Simulation summary

Calculations on the (110) surface of IrSnSe (P21/c) (8.6 Å film) with DFT-PBEsol yield an electron work function of 5.09 eV.
Calculations on a CaCu3(11-20) slab (R-3m) (film thickness 8.2 Å) with DFT-r2SCAN yield an electron work function of 3.82 eV.
With HSE03, we obtain for a BaPtSr(11-20) slab (P3m1) (film thickness 8.8 Å) an electron work function of 2.56 eV.
Calculations on an InMo3S3(0001) slab (P6_3/m) (film thickness 11.1 Å) with SCAN+rVV10 (remark: doubtful: the cells may differ in a second way, such as a distortion that only some of them made, so their differences needn't come from the stated change) yield an electron work function of 4.71 eV.
Calculations on an Au3In3PdSn3(11-20) slab (P3m1) (film thickness 4.4 Å) with HISS (remark: doubtful) yield an electron work function of 4.27 eV.
Calculations on Fe substituting for Sn in a sheet of SnSeTe (1 in 8) with rev-vdW-DF2 yield an electron work function of 5.27 eV.
Calculations on a MoSn5(100) slab (I4/mcm) (film thickness 10.7 Å) with HSEsol yield an electron work function of 4.53 eV.
With DFT-PBEsol, we obtain for a Cu4ScZr3(110) slab (P4/mmm) (film thickness 11.3 Å) an electron work function of 3.72 eV.
With DFT-r2SCAN, we obtain for a Pd2Sc3Zn3(10-10) slab (P-62m) (film thickness 6.0 Å) an electron work function of 3.47 eV.
Calculations on a (100) film of IrPTe (~10 Å thick, indexed on the ordered crystal's axes) with DFT-PBEsol yield an electron work function of 4.89 eV.
With DFT-HSE06, we obtain for a Ge2Ni2Sr(101) slab (I4/mmm) (film thickness 3.8 Å) (remark: doubtful) an electron work function of 4.43 eV.
With r²SCAN+SOC, we obtain for an InMgZr2(100) slab (I4/mmm) (film thickness 4.4 Å) an electron work function of 3.54 eV.
Calculations on a neutral Sb vacancy in a sheet of Cu2Sb2Se5 (36-atom cell) with DFT-PBEsol (remark: doubtful) yield an electron work function of 5.36 eV.
With N12, we obtain for a BaCo2Ga5(010) slab (Immm) (film thickness 6.9 Å) an electron work function of 3.49 eV.
With DFT-PBEsol, we obtain for the (100) surface of LaZrSi (P4/nmm) (4.3 Å film) an electron work function of 2.84 eV.
Calculations on a (11-20) film of AsPtSr (thickness ≈ 11 Å, indices referred to the ordered cell, Ba substituted for the outermost Sr) with MS1 yield an electron work function of 3.20 eV.